Calculated properties

We ran rev-vdW-DF2 on dissociative loss of Br from Al(N(CH3)2)2Br* to Al(N(CH3)2)2* + Br* on Al-terminated ZrAl3(110) of D0₂₃ type and found that its breaking Al-Br bond distance at the TS is 3.00 Å, its ν‡ (magnitude of the imaginary frequency, fixed slab) is 47 cm^-1, its net Bader charge on the adsorbate in the activated complex is -1.37 e and its ZPE correction to E_a,fwd is -0.03 eV.